Calculated properties

In at the Σ3 (111)[1-10] symmetric tilt grain boundary in bcc Mo, one solute atom per 0.69 nm² | r²SCAN (remark: not checked against measurements) | free-surface segregation energy from a substitutional site in bulk Mo (negative if bound) (solute left where the cleavage finds it): -2.26 eV